Computed values

With ωB97M-V//ωB97X-D3(BJ), we obtain for gaseous InEtCl2 (name: dichloro(ethyl)indium) a weight of C-centered 2p orbitals in the vertical-ionization hole orbital of 46 %, a weight of Cl-centered 3p orbitals in the vertical-ionization hole orbital of 33 %, a weight of H-centered 1s orbitals in the vertical-ionization hole orbital of 9 %, a weight of In-centered 5s orbitals in the vertical-ionization hole orbital of 5 % and an RMS radius of the orbital vacated by vertical ionization of 2.3 Å.
With ωB97M-V//ωB97X-D3(BJ), we obtain for gaseous InCpMe (name: (cyclopentadienyl)(methyl)indium) a weight of C-centered 2p orbitals in the vertical-ionization hole orbital of 40 %, a weight of In-centered 5s orbitals in the vertical-ionization hole orbital of 33 %, a weight of In-centered 5p orbitals in the vertical-ionization hole orbital of 17 % and an RMS radius of the orbital vacated by vertical ionization of 2.2 Å.
With ωB97M-V//ωB97X-D3(BJ), we obtain for gaseous GaMe(hfac) (name: (hexafluoroacetylacetonato)(methyl)gallium) a weight of C-centered 2p orbitals in the vertical-ionization hole orbital of 68 %, a weight of O-centered 2p orbitals in the vertical-ionization hole orbital of 23 %, a weight of F-centered 2p orbitals in the vertical-ionization hole orbital of 5 % and an RMS radius of the orbital vacated by vertical ionization of 1.9 Å.
Calculations on gaseous SiPhCl3 (name: trichloro(phenyl)silane) with ωB97M-V//ωB97X-D3(BJ) yield a weight of C-centered 2p orbitals in the vertical-ionization hole orbital of 97 % and an RMS radius of the orbital vacated by vertical ionization of 1.8 Å.
With ωB97M-V//ωB97X-D3(BJ), we obtain for gaseous ZnEt2(PMe3) (name: diethyl(trimethylphosphine)zinc) a weight of C-centered 2p orbitals in the vertical-ionization hole orbital of 77 %, a weight of H-centered 1s orbitals in the vertical-ionization hole orbital of 10 %, a weight of C-centered 2s orbitals in the vertical-ionization hole orbital of 6 %, an ionized-orbital character not attributable to occupied free-atom shells (vertical ionization) of 5 % and an RMS radius of the orbital vacated by vertical ionization of 2.3 Å.
With ωB97M-V//ωB97X-D3(BJ), we obtain for gaseous Ta(tBu)Cl4 (name: (tert-butyl)tetrachlorotantalum) a weight of C-centered 2p orbitals in the vertical-ionization hole orbital of 49 %, a weight of Ta-centered 5d orbitals in the vertical-ionization hole orbital of 19 %, a weight of H-centered 1s orbitals in the vertical-ionization hole orbital of 16 %, a weight of Cl-centered 3p orbitals in the vertical-ionization hole orbital of 8 % and an RMS radius of the orbital vacated by vertical ionization of 1.9 Å.
Calculations on gaseous SiCpMe3 (name: (cyclopentadienyl)trimethylsilane) with ωB97M-V//ωB97X-D3(BJ) yield a weight of C-centered 2p orbitals in the vertical-ionization hole orbital of 99 % and an RMS radius of the orbital vacated by vertical ionization of 1.7 Å.
With ωB97M-V//ωB97X-D3(BJ), we obtain for gaseous IrCp(CO) (name: carbonyl(cyclopentadienyl)iridium) (remark: a ground state's spin is unsure) a weight of C-centered 2p orbitals in the vertical-ionization hole orbital of 34 %, a weight of Ir-centered 5d orbitals in the vertical-ionization hole orbital of 32 %, a weight of Ir-centered 6s orbitals in the vertical-ionization hole orbital of 26 %, an ionized-orbital character not attributable to occupied free-atom shells (vertical ionization) of 4 % and an RMS radius of the orbital vacated by vertical ionization of 1.9 Å.
With ωB97M-V//ωB97X-D3(BJ), we obtain for gaseous CrO2Me2 (name: dimethyldioxochromium) a weight of C-centered 2p orbitals in the vertical-ionization hole orbital of 49 %, a weight of O-centered 2p orbitals in the vertical-ionization hole orbital of 34 %, a weight of Cr-centered 3d orbitals in the vertical-ionization hole orbital of 11 % and an RMS radius of the orbital vacated by vertical ionization of 1.8 Å.
With ωB97M-V//ωB97X-D3(BJ), we obtain for gaseous Ga(tBu) (name: (tert-butyl)gallium) a weight of C-centered 2p orbitals in the vertical-ionization hole orbital of 39 %, a weight of Ga-centered 4p orbitals in the vertical-ionization hole orbital of 28 %, a weight of Ga-centered 4s orbitals in the vertical-ionization hole orbital of 15 %, a weight of H-centered 1s orbitals in the vertical-ionization hole orbital of 10 %, an ionized-orbital character not attributable to occupied free-atom shells (vertical ionization) of 5 % and an RMS radius of the orbital vacated by vertical ionization of 2.1 Å.
Calculations on gaseous SiHEt3 (name: triethylsilane) with ωB97M-V//ωB97X-D3(BJ) yield a weight of C-centered 2p orbitals in the vertical-ionization hole orbital of 65 %, a weight of Si-centered 3p orbitals in the vertical-ionization hole orbital of 17 %, a weight of H-centered 1s orbitals in the vertical-ionization hole orbital of 14 % and an RMS radius of the orbital vacated by vertical ionization of 2.2 Å.
With ωB97M-V//ωB97X-D3(BJ), we obtain for gaseous ZnCl(hfac) (name: chloro(hexafluoroacetylacetonato)zinc) a weight of C-centered 2p orbitals in the vertical-ionization hole orbital of 55 %, a weight of O-centered 2p orbitals in the vertical-ionization hole orbital of 38 %, an ionized-orbital character not attributable to occupied free-atom shells (vertical ionization) of 4 % and an RMS radius of the orbital vacated by vertical ionization of 1.8 Å.
Calculations on gaseous LuMe3 (name: trimethyllutetium) with ωB97M-V//ωB97X-D3(BJ) yield a weight of C-centered 2p orbitals in the vertical-ionization hole orbital of 79 %, a weight of C-centered 2s orbitals in the vertical-ionization hole orbital of 6 %, a weight of Lu-centered 5d orbitals in the vertical-ionization hole orbital of 5 %, an ionized-orbital character not attributable to occupied free-atom shells (vertical ionization) of 5 % and an RMS radius of the orbital vacated by vertical ionization of 2.0 Å.